Calculated properties

At the DFT-r2SCAN level, Sc2CuGe2 (P4/mbm) shows an unsigned quadrupole coupling constant (QCC) of Cu of 7.64 MHz, a highest NQR transition frequency for Cu of 3.82 MHz, a principal EFG component V$_{zz}$ at the Ge site of -10.7 ×10²¹ V/m², an asymmetry parameter of the electric field gradient at Ge of 0.24, an unsigned quadrupole coupling constant (QCC) of Ge of 50.6 MHz and a highest NQR transition frequency for Ge of 8.40 MHz.
At the DFT-r2SCAN level, SnPd$_{4}$Te (#63) shows a spectral width of the hyperbolic regime of 0.00 eV and an average interband ε₂ between 800 and 2500 nm of 52.
At the DFT-r2SCAN level, V5WCr6 (Cmmm) shows a N(E$_{F}$) of 0.84 per eV per atom.
According to DFT-r2SCAN, NiNbAs$_{2}$ (#62) has a R at λ = 450 nm of 44 %, a R at λ = 550 nm of 47 %, a R at λ = 633 nm of 49 % and a R at λ = 650 nm of 49 %.
According to DFT-r2SCAN, FeMnCaGe$_{2}$ (#119) has an unsigned quadrupole coupling constant (QCC) of Ge of 38.1 MHz and a highest NQR transition frequency for Ge of 6.33 MHz.
According to DFT-r2SCAN, Zn$_{5}$Pd$_{3}$Sr$_{2}$ (#72) has a plasma frequency ω$_{p}$ of 4.25 eV, a root mean square (RMS) electron velocity on the Fermi surface of 5.89 ×10⁵ m/s, a ρ·λ of 17.4 ×10⁻¹⁶ Ω m², a minimum plasma energy ħω_p of 3.75 eV, a maximum plasma frequency of 4.64 eV and a ρ × λ (best axis) of 15.1 ×10⁻¹⁶ Ω m².
At the r2SCAN+U level, MnCo$_{2}$Na$_{2}$O$_{6}$ (#12) shows an E$_{VBM}$ − E$_{VBM}$(opposite spin) of 0.14 eV and a conduction band edge splitting ΔE$_{c}$ between spin channels of 0.48 eV.
According to r2SCAN+rVV10 shifted to the HSE06 gap, Sn$_{3}$Te$_{2}$Cl$_{2}$ (#12) has a theoretical onset energy in excess of the band gap E$_{g}$ of 0.75 eV, a photon energy at which the direct absorption coefficient reaches 10 μm⁻¹ of 1.49 eV and a limiting efficiency of a 0.5-micrometre-thick solar cell based on the direct absorption spectrum of 5.2 %.
According to DFT-r2SCAN, Al$_{3}$Au$_{9}$Sr (#12) has a minimum Au–Al interatomic distance of 2.56 Å and a minimum Sr–Au interatomic distance of 3.20 Å.
According to DFT-r2SCAN, GaFeMn (#107) has a R at λ = 450 nm of 47 %, a R at λ = 550 nm of 49 %, a R at λ = 633 nm of 47 % and a R at λ = 650 nm of 47 %.
At the DFT-HSE06 level, perovskite NdRhO3 (Pnma) (remark: 4f levels left out) shows a theoretical minimum direct band gap of 2.27 eV.
According to DFT-r2SCAN, BaIn2Ge2 (Pnma) has a theoretical bandgap energy of 0.0 eV.
At the DFT-HSE06 level, PuK$_{4}$O$_{5}$ (#2) shows a theoretical bandgap energy of 2.3 eV.
At the DFT-r2SCAN level, SnPtP (#14) shows a mean Pt Bader volume of 20.6 Å3, a mean Sn Bader volume of 19.5 Å3 and a mean P Bader volume of 17.9 Å3.
At the r2SCAN+rVV10 level, Pu$_{2}$AcRb$_{3}$Te$_{6}$ (#12) shows a modulus of the Pu atomic spin moment with SO coupling of 4.81 Bohr magnetons and a net μ$_{spin}$ (SOC) of 9.74 μB per formula unit.
At the DFT-r2SCAN level, CaTi2O5 (Cmcm) shows a hole effective mass along the c axis of 0.98 mₑ, a m$_{h}$* (∥ b) of 4.2 mₑ and a hole mass along the a-axis of 5.8 mₑ.